Computed values

Formula  Symmetry  System  Functional  Result
In2O  Pn-3m  -  rSCAN  DOS near E<sub>F</sub> (about ±0.2 eV) 0.461 states/eV per atom
Co<sub>3</sub>Fe<sub>4</sub>Pd  #229  [001]–[110] shear strain: +2.4%  LDA  DOS near E<sub>F</sub> (about ±0.2 eV) 1.108 states/eV per atom; spin polarization ratio near the Fermi energy -72.72 %; largest atomic spin magnetic moment 2.695 μB; E(ε) − E(0) 2.806 meV per atom; shearing stress (τ) 3.385 GPa
Ti3GeO4  Imm2  -  LDA  DOS near E<sub>F</sub> (about ±0.2 eV) 0.432 states/eV per atom
MoN<sub>4</sub>NbTaW  #25  -  r²SCAN  DOS near E<sub>F</sub> (about ±0.2 eV) 0.383 states/eV per atom